| compound | symmetry | system | functional | remark | result |
|---|---|---|---|---|---|
| C3 N1 Ti3 V1 | Amm2 | - | DFT (PBEsol) | - | min. optical phonon freq. at Γ (imag. as negative) 217.6 cm^-1; total EPC strength λ 0.444; electron mean free path at room temperature 5.490 nm |
| L12 TaRh₃ | - | +6.75% shear, axes [110] and [001] | PET-OMat-S (machine-learned potential) | - | min. optical phonon freq. at Γ (imag. as negative) 89.56 cm^-1 |
| Ir4 P4 S1 Te3 | R3 | -1.5% (0001) biaxial strain | MACE-MPA-0 (machine-learned potential) | - | min. optical phonon freq. at Γ (imag. as negative) 100.6 cm^-1 |
| O4 Pb1 Sr3 | Amm2 | - | DFT (PBEsol) | - | min. optical phonon freq. at Γ (imag. as negative) -109.0 cm^-1 |
| Bi1 Cs1 K1 S4 Sc1 | P2/m | - | r2SCAN meta-GGA | - | min. optical phonon freq. at Γ (imag. as negative) 49.14 cm^-1; average electronic part of the relative permittivity 6.042; n_∞ (orientational average) 2.458 |
| Kr | P6₃/mmc | - | vdW-DF3-opt1 | - | min. optical phonon freq. at Γ (imag. as negative) 27.69 cm^-1 |
| Co1 O6 Pb1 Ru1 | P312 | - | MACE-MPA-0 (machine-learned potential) | - | min. optical phonon freq. at Γ (imag. as negative) 64.83 cm^-1 |
| Ni3 Zr5 | P4/mmm | - | r2SCAN meta-GGA | - | min. optical phonon freq. at Γ (imag. as negative) 49.64 cm^-1 |
| Cu4 P1 Si1 | R3̄m | - | HSE06 hybrid DFT | - | min. optical phonon freq. at Γ (imag. as negative) 79.64 cm^-1 |
| Sc2O | P4/nmm | - | DFT (PBEsol) | - | min. optical phonon freq. at Γ (imag. as negative) 160.7 cm^-1 |
| Au2 Cu1 Ta4 | Cmmm | - | DFT (PBEsol) | - | min. optical phonon freq. at Γ (imag. as negative) 56.13 cm^-1 |
| Ni2 Si2 Sr1 | I4/mmm | (001) in-plane biaxial strain of -3.6%, no out-of-plane cell relaxation | HSE06 hybrid DFT | - | min. optical phonon freq. at Γ (imag. as negative) 141.3 cm^-1 |
| As1 Se1 Sn2 | R3̄m | in the Sn₂AsTe lattice | r2SCAN meta-GGA | - | min. optical phonon freq. at Γ (imag. as negative) -78.30 cm^-1 |
| zincblende MgTe | - | uniaxial strain ∥ [001]: +2% | PBEsol+D3(BJ)-ATM | - | min. optical phonon freq. at Γ (imag. as negative) 247.1 cm^-1; average electronic part of the relative permittivity 5.620; n_∞ (orientational average) 2.371; birefringence n_∥ − n_⊥ relative to the optic axis 0.010 |
| As2 In4 N1 P1 | Cm | uniaxial strain ∥ [001]: +1% | DFT (PBEsol) | - | min. optical phonon freq. at Γ (imag. as negative) 32.21 cm^-1 |
| Cs2 I4 Pb1 | C2/m | - | MACE-MPA-0 (machine-learned potential) | - | min. optical phonon freq. at Γ (imag. as negative) 25.70 cm^-1 |
| Ge1 S2 | P3₁21 | -1.5% (0001) biaxial strain | CHGNet 0.3.0 (machine-learned potential) | - | min. optical phonon freq. at Γ (imag. as negative) 59.81 cm^-1 |
| Ni1 Si4 Zr1 | R3̄m | - | PET-OMat-S (machine-learned potential) | - | min. optical phonon freq. at Γ (imag. as negative) 125.5 cm^-1 |
| Ag1 Cu1 In2 Ni2 | P3m1 | -2% (112̄0) biaxial strain | r2SCAN meta-GGA | - | min. optical phonon freq. at Γ (imag. as negative) 71.08 cm^-1 |
| S1 Se2 Sr3 | Immm | - | DFT (PBEsol) | - | min. optical phonon freq. at Γ (imag. as negative) 90.42 cm^-1; average electronic part of the relative permittivity 5.218; orientation-averaged phonon thermal conductivity at room temperature 7.644 W m-1 K-1; mean κ_lat of the monoisotopic crystal at room temperature 7.820 W m-1 K-1; n_∞ (orientational average) 2.284 |
| SrCaMgSe3 | C2/c | - | PET-OMat-S (machine-learned potential) | - | min. optical phonon freq. at Γ (imag. as negative) -69.21 cm^-1 |
| Cd3 Se3 Te1 Zn1 | Cm | under uniaxial strain of +1.5% in the [100] direction, other dimensions fixed | MACE-MPA-0 (machine-learned potential) | - | min. optical phonon freq. at Γ (imag. as negative) 34.28 cm^-1 |
| Sn2SiGeO8 | I-4m2 | - | DFT (PBEsol) | - | min. optical phonon freq. at Γ (imag. as negative) 106.6 cm^-1; average electronic part of the relative permittivity 4.289; n_∞ (orientational average) 2.071 |
| Be1 Cd2 Mg1 Te4 | P4̄2m | -0.8% (001) biaxial strain | DFT (PBEsol) | - | min. optical phonon freq. at Γ (imag. as negative) 35.08 cm^-1; average electronic part of the relative permittivity 7.681; n_∞ (orientational average) 2.771; birefringence n_∥ − n_⊥ relative to the optic axis 0.034 |
| Cd1 Hg4 Se2 Te3 | Imm2 | (010) in-plane biaxial strain of +1%, no out-of-plane cell relaxation | DFT (PBEsol) | - | min. optical phonon freq. at Γ (imag. as negative) 18.70 cm^-1 |
| Al3BNP3 | Cm | at 4 GPa | MACE-MPA-0 (machine-learned potential) | - | min. optical phonon freq. at Γ (imag. as negative) 102.1 cm^-1 |
| Bi3AlSe6 | R3m | - | rVV10 | - | min. optical phonon freq. at Γ (imag. as negative) 18.42 cm^-1 |
| Ir5Tl | Cmmm | - | PET-OMat-S (machine-learned potential) | - | min. optical phonon freq. at Γ (imag. as negative) 55.84 cm^-1 |
| Ga1 In3 Li4 | P4/mmm | - | PET-OMat-S (machine-learned potential) | doubtful: it relaxed to a cell whose proportions differ from the given one's by over 8% | min. optical phonon freq. at Γ (imag. as negative) 53.67 cm^-1 |
| As2 Ca1 Sr1 Zn1 | Cmc2₁ | -0.8% (100) biaxial strain | HSE06 hybrid DFT | - | min. optical phonon freq. at Γ (imag. as negative) 78.15 cm^-1 |
| As2 Ni1 Pt1 | P3̄m1 | - | HSEsol | - | min. optical phonon freq. at Γ (imag. as negative) 85.42 cm^-1 |
| Au4 Pd1 Sn1 | C2/m | (010) in-plane biaxial strain of +2.25%, no out-of-plane cell relaxation | SevenNet-l3i5 (machine-learned potential) | - | min. optical phonon freq. at Γ (imag. as negative) 20.33 cm^-1 |